compound & space group & system & method & result \\
\hline
CrZnMg$_6$O$_8$ & P4/mmm, tetragonal & - & HSE06 & sizes of the largest moments within atomic spheres (Cr) 3.19 μB \\
Sn$_2$AlY$_2$ & P4/mbm, tetragonal & 119Sn Mössbauer spectrum & r2SCAN & isomer shift against CaSnO3 or SnO2 (Sn) 1.85 mm/s; quadrupole splitting (Sn) 1.36 mm/s; field gradient Vzz (Sn) -16.0 ×10²¹ V/m²; field gradient's asymmetry (Sn) 0.38 \\
CuBiLa$_2$Se$_5$ & Cmc2$_1$, orthorhombic & - & r2SCAN+rVV10 & distance to the next valence band 0.08 eV \\
PdIrCa$_2$P$_2$ & Pmc2$_1$, orthorhombic & - & r2SCAN & electrons per atom (filled shells, Ir 5d) 8.3; band centre from the Fermi level (filled shells, Ir 5d) -2.73 eV; electrons per atom (filled shells, Pd 4d) 9.3; band centre from the Fermi level (filled shells, Pd 4d) -3.61 eV; electrons per atom (filled shells, P 3p) 4.1; band centre from the Fermi level (filled shells, P 3p) -3.55 eV \\
ZnRh$_2$Y$_2$ & Immm, orthorhombic & - & r2SCAN & elastic constant (C11) 166 GPa; elastic constant (C12) 103 GPa; elastic constant (C13) 86.0 GPa; elastic constant (C22) 188 GPa; elastic constant (C23) 55.2 GPa; elastic constant (C33) 176 GPa \\
SnY$_2$Te & I4$_1$/amd, tetragonal & - & r2SCAN+rVV10 & resistivity times mean free path along worst axis 78.0 ×10⁻¹⁶ Ω m² \\
Al$_3$V$_2$Ti$_3$ & Immm, orthorhombic & - & r2SCAN & field gradient Vzz (V) -2.64 ×10²¹ V/m²; field gradient's asymmetry (V) 0.71; quadrupole coupling size (V) 3.32 MHz; highest NQR line (V) 0.673 MHz \\
CuP$_4$N$_7$ & Pmn2$_1$, orthorhombic & - & r2SCAN & bulk over shear modulus 1.48; longitudinal sound speed 8.75 km/s; transverse sound speed 5.21 km/s; mean sound speed 5.77 km/s; Debye temperature 759 K; minimum lattice thermal conductivity 2.1 W/(m K) \\
ZrCu$_2$Br$_6$ & R$\bar{3}$, rhombohedral & - & r2SCAN+rVV10 & energy above hull 33 meV/atom; cohesive energy 3.57 eV/atom; density 4.82 g/cm³ \\
In2CrCl4 & I4/mmm & - & r2SCAN+U+rVV10 & states at the Fermi level per eV per atom of its element (In 5s) 0.003; states at the Fermi level per eV per atom of its element (In 5p) 0.009; states at the Fermi level per eV per atom of its element (Cr 3d) 0.48; states at the Fermi level per eV per atom of its element (Cl 3p) 0.038 \\
MgHf3N4 & Pm-3m & - & r2SCAN & mean Bader charge (Mg) 1.72 e; mean Bader charge (Hf) 2.15 e; mean Bader charge (N) -2.04 e \\
TlNaRb$_2$Br$_4$ & P2/m, monoclinic & - & r2SCAN+rVV10 & electron effective mass 0.65 m_e \\